Computed values

1. beta-Si3N4 (P63/m), interstitial Rh, charge +2, spin 1/2, about Ci symmetry, nucleus: Si with 4 N at 1.70 to 1.78 Å, 2.81 Å from the atom with the most spin, mean of 2 alike: PBEsol on HSE06 geometries (remark: the isotropic part lacks core polarization) isotropic hyperfine interaction with the ²⁹Si nucleus -0.03 MHz, anisotropic HF interaction constant b for ²⁹Si (defined by A∥ = a + 2b) -0.64 MHz
2. gas-phase conversion of Ta(CH3)2Cl2F to Ta(CH3)Cl2F2 via protonolysis by HF with release of CH4: ωB97M-V//ωB97X-D3(BJ) (remark: this method missed its lab check on transition metals' reaction enthalpies) H(products) − H(reactants) at 298 K -178.4 kJ/mol, ΔG_rxn (100 °C, 1 bar) -178.0 kJ/mol, ΔG_rxn (200 °C, 1 bar) -177.5 kJ/mol, ΔG_rxn (300 °C, 1 bar) -176.7 kJ/mol, ΔG_rxn (400 °C, 1 bar) -175.7 kJ/mol
3. clean amorphous HfO2 surface, etch step *HfBr + HBr(g) → *HfBr-Br + H (on 1 O) (HBr splitting its H-Br bond; once the site has reacted with 1 HBr), 1.19 nm² surface cell: r2SCAN+rVV10 (remark: not checked against measurements; one patch of a glass that a learned potential made; other bonds change too) E(lowest product found) − E(separated reactants) for the same dissociation (product bonding may differ from the equation) -0.56 eV
4. fluorinated (110) surface of rutile SnO2 bearing 9.3 F atoms per nm², reaction Sn(py)* + 4 F* → Sn vacancy + SnF4(py)(g) (py = pyridine) at a top Sn atom (originally bonded to 5 O and 1 F), 1.29 nm² surface cell: ωB97M-V//r2SCAN+rVV10 (remark: not checked against measurements; a state may be metastable; sensitive to the slab's thickness) energy required for desorption of the etch product 4.23 eV
5. elemental silicon (Si) (Fd-3m, #227), sulfur impurity on a silicon site at a pure-edge Lomer dislocation, Burgers vector 1/2⟨110⟩, line along ⟨110⟩, glide plane (001), core structure: 5/7 ring, one defect per 15.4 Å of line: DFT-r2SCAN (remark: not checked against measurements; the crystal between the cell's cores is strongly sheared) Fermi level above the bulk VBM at which the defect at the core changes between charge states +1 and 0 0.34 eV, ε(+2/+1) − E_VBM in the bulk 0.23 eV, ε(+1/0) − E_VBM in the bulk 0.58 eV
6. the aqueous cleavage of the Si-Si bond of SiH(OSiH3)2-SiH3 (a cluster model of silicon's native oxide) by HF2⁻ with NH4⁺, 3 further explicit waters, etchant at 1 mol/L, its parts already together, associative path: PBE0-D3(BJ)/SMD//B3LYP-D4 (remark: this method missed its lab check; the change with temperature is unreliable; B3LYP-D4 and ωB97M-V disagree, so the saddle may be misplaced) common logarithm of the transition-state theory (TST) rate per bond per second with 1 molar pre-associated etchant at 80 °C -0.3
7. (10-10)-oriented GaN functionalized with a single NH2 at every surface Ga site and a single H at every surface N site, reaction N-Ga(NMe2)2* + NH3 → N-Ga(NH2)(NMe2)* + HNMe2 (co-reactant's ligand exchange; following N-H* + Ga(NMe2)3 → N-Ga(NMe2)2* + HNMe2; the grafted Ga is bonded to one NH and one NH2 of the surface), 0.99 nm² supercell: r2SCAN+rVV10 post-reaction bond distance R(Ga-N) of the newly formed bond 1.86 Å, post-reaction bond distance R(H-N) of the newly formed bond 1.02 Å
8. Al2O3(1-102) (α phase, clean surface), ordered monolayer of the sulfonic acid C6H6O3S (R-SO3H → RSO3* + H*, R = phenyl, H* on a surface anion), molecules packed at 2.74 per nm², 2 to a cell: rev-vdW-DF2 (remark: this kind of calculation missed its lab check) adlayer thickness from the outermost atom of the uncoated surface to that of the adsorbates, disregarding hydrogen 5.0 Å
9. oxygen vacancy near the a-Y2O3/a-SiO2 interface, a-SiO2 side, 5.6 Å from interface 1, site with 2 Si nearest neighbors: DFT-r2SCAN (remark: one site in one model; a metastable level in HSE06; includes a wider rearrangement of the stack; the same calculation in HSE06 missed its lab check) thermodynamic transition level ε(+1/0) relative to the valence band maximum of amorphous Y2O3 0.00 eV
10. diffusion of subsurface O toward the Al-terminated θ-CuAl2(001) surface, 7 O adatoms per cell (9.6 per nm²), the least tightly bound one going from its lowest-energy absorbed state 2.15–5 Å deep to the lowest-energy one up to 2.15 Å deep, the rest staying on the surface: rev-vdW-DF2 (remark: not checked against measurements; the layer reconstructs the surface, and other reconstructions may be lower; a whole plane shifted sideways, so it may depend on the slab's size; a lower minimum on the inner side makes the barrier from there higher; not the effective barrier, as the route passes a lower minimum that would trap the atom) transition-state energy relative to the initial state, excluding zero-point energy 0.80 eV
11. Ag adatom on Zn(0001): RPBE (remark: the same calculation in r2SCAN+rVV10 missed its lab check on metal adatoms) adatom binding energy relative to the free atom (negative = bound) -1.166 eV
12. freestanding (010)-oriented Hf0.5Zr0.5O2 thin film 2 cation layers thick, cut from the ferroelectric orthorhombic Pca2_1 phase, polarization along the c axis, alternating Hf/Zr layers, coverage of 2 H2O per 27 Å² on each surface: PBEsol on r2SCAN+rVV10 geometries (remark: the same calculation in r2SCAN+rVV10 missed its lab check) specific surface energy (mean of both faces, relative to the crystal and free H2O at 0 K) -0.17 J/m2
13. 4H-carborundum, Be(C), 4H polytype, charge -2, on the C site with 4 Si at 1.89 Å, atom: C with 4 Si at 1.84 to 1.91 Å, 3.1 Å from the defect: DFT-r2SCAN (remark: metastable, as the same atoms form a lower defect) ground-state q_Bader(C) -2.75 e, change in C Bader charge relative to the perfect crystal -0.02 e
14. hydroxylated (101) face of α-cristobalite SiO2 with 4.9 OH nm⁻² present as single silanols, band of the Si-O stretch of OH bonded to Si (mixed with the motion of the slab's own bonds; the lower in wavenumber of 2 such; one mode per cell) at the reacting site after the step O-SiMe3* + ZrCl4 → O-ZrCl3* + SiMe3Cl (earlier: SiMe3(NMe2) binds at O-H and loses NMe2 as HNMe2), cell area 1.6 nm²: r2SCAN+rVV10 (remark: such values missed their lab check in r2SCAN+rVV10; the product may have lower forms) harmonic wavenumber 933 1/cm, harmonic frequency of the deuterated isotopologue (D replacing H) 910 1/cm
15. Si–C cleavage reaction of Si(OH)2F-CH2SiH3 (a cluster modeling SiC or SiCO) with H3PO4 in water, 1 M etchant, 3 more waters treated explicitly, associative channel: ωB97M-V/SMD//B3LYP-D4 (remark: this method missed its lab check) Gibbs free energy of the reactant complex relative to the separated reactants at 25 °C 26.5 kJ/mol, G_rel of the 1st TS (forming Si–O bond, 25 °C, zero at separated reactants) 43.1 kJ/mol, relative Gibbs energy of the intermediate adduct (25 °C, separated reactants taken as zero) 41.0 kJ/mol, relative Gibbs energy of TS2 at 25 °C (Si-C cleavage and 2 H transfers, separated reactants = 0) 165.1 kJ/mol, relative free energy of the product complex (PC) at 25 °C, with the sum of the isolated reactants set to zero -52.1 kJ/mol
16. interstitial H atom near the interface of a SiO2 layer on Si(001), 0.5 Å into Si from interface 1, 1 O bond(s) at q = +1, 1 Si bond(s) at q = -1: HISS (remark: one site in one model; shallow levels aren't counted; its depth differs with its charge) preferred charge state for a Fermi level at the Si valence-band edge 1 e, defect charge state with the Fermi level at the Si conduction band edge -1 e